ZrTiC2 (space group R-3m), (11-20) surface, 8.0 Å film by PBEsol => density of states within about 0.2 eV of the Fermi level 0.424 states/eV per atom
cubic Zr6GaBi (space group Pm-3), gallium-site mercury (Hg_{Ga}), 1 in 4 by PET-OMAD-S (machine-learned potential) => substitution energy 0.19 eV
rhombohedral Cd2In3AlO8 (space group R-3m) by r²SCAN => lattice constant a 6.423 Å, lattice constant c 15.27 Å
orthorhombic BeSiN2 (space group Pna21), Mo substituting for Si, 1 in 8 by HISS (remark: doubtful: the result may have an error that comes from the set-up or the analysis) => largest spin moment on one atom 1.172 μB
monoclinic CsRbAuP (space group P2_1/m), rubidium-site barium (Ba_{Rb}), 1 in 8 by r²SCAN (remark: doubtful) => substitution energy 0.02 eV
orthorhombic PbClBr (space group Pnma), (110) surface plane, 7.8 Å film by r²SCAN => ionization potential 7.01 eV
rhombohedral Ba6PdAu2Ag (space group R3), neutral palladium-on-gold antisite defect (Pd_{Au}) (7-fold site), 30-atom cell, from the pure elements by PBEsol => defect formation energy 0.32 eV
monoclinic calcium monoaluminate (space group P2_1/m), calcium-site silver (Ag_{Ca}), 1 in 4 by HSE06 => calculated widest gap near the Fermi level 3.609 eV, calculated gap between filled and empty levels 2.106 eV, net spin moment of the cell 1 μB, largest spin moment on one atom 0.491 μB
Ca2Pt4CuSi3 (space group P-4m2), neutral Cu-on-Si antisite (4-fold site), 30-atom cell by r²SCAN => density of states within about 0.4 eV of the Fermi level 0.453 states/eV per atom
rhombohedral Rh3Cu5 (space group R-3m), neutral nitrogen interstitial (N_{i}), 32-atom cell by PBEsol+DMFT => largest lasting moment of a d shell in the paramagnet 0.176 μB, largest instantaneous moment of a d shell 1.234 μB
Ge2SbTe4 (space group P-1) by AM05 => density of states within about 0.4 eV of the Fermi level 0.353 states/eV per atom
orthorhombic CdPtRh2O6 (space group Cmmm), oxygen-site fluorine (F_{O}) (2-fold site), 1 in 24 by SevenNet-l3i5 (machine-learned potential) => substitution energy -1.15 eV
Cu2CdSiS2Te2 (space group C2), Sb substituting for Te, 1 in 8 by HSE06 => calculated widest gap near the Fermi level 1.266 eV, calculated gap between filled and empty levels 0.000 eV
tetragonal Zr2Rh2In (space group P4/mbm), (100) surface plane, 11.2 Å film by optB88-vdW => work function 3.37 eV
La3AuZn2, (110) film, about 8 Å thick by PBEsol => calculated band gap 0.00 eV
In4GaP5 (space group I-4) by PBEsol => energy of formation -0.24 eV per atom
YPt2Al (space group R-3m), (11-20) surface, 4.3 Å film by HSEsol => calculated band gap 0.00 eV
NaLiO2 (space group P63/mmc), (11-20) surface, 8.2 Å film by SCAN+rVV10 (remark: doubtful: it includes the strain energy of another functional's geometry) => surface energy 0.96 J/m²
TiPt2 (space group Immm), (010) surface, 5.7 Å film by HSE03+SOC => calculated band gap 0.00 eV
La3Co3Ni3As5P (space group P2), far pair by LDA (remark: doubtful: it includes the strain energy of another functional's geometry) => interaction energy of the pair (negative for attraction) 0.164 eV
CsCl-type cobalt monosilicide (space group Pm-3m), cobalt-site zinc (Zn_{Co}), 12.5% Zn by LDA => density of states within about 0.4 eV of the Fermi level 0.764 states/eV per atom, net spin moment of the cell 0.000 μB, largest spin moment on one atom 0.000 μB
trigonal Ta2W4CN5 (space group P3m1), neutral vacancy on the tungsten sublattice (V_{W}) (site 1 of 4), 48-atom cell by r²SCAN => mean outward shift of the defect site's first shell of neighbours 0.050 Å, largest shift of a host atom 0.145 Å
tetragonal strontium lanthanum gallate (space group I4mm) by GAM (remark: doubtful: it includes the strain energy of another functional's geometry) => energy of formation -2.37 eV per atom
Ta4MoCr (space group P4/mmm), neutral Ta-on-Mo antisite, 24-atom cell by r²SCAN => mean outward shift of the defect site's first shell of neighbours 0.031 Å, largest shift of a host atom 0.031 Å